First-principles data

* K₃MnO₃ (P2₁/c, No. 14): r2SCAN+U electrons per atom (filled shells, K 3p) 5.9, band centre from the valence band top (filled shells, K 3p) -13.44 eV, electrons per atom (filled shells, Mn 3d) 5.0, band centre from the valence band top (filled shells, Mn 3d) -3.08 eV, electrons per atom (filled shells, O 2p) 5.2, band centre from the valence band top (filled shells, O 2p) -2.15 eV